Computed values

S4 Sc3 (space group C2/m), -0.75% biaxial strain in the (010) plane / PBEsol / density of states within about 0.2 eV of the Fermi energy 0.278 states/eV per atom / strain energy 1.192 meV/atom / ⟨σ∥⟩ (tension positive) -1.188 GPa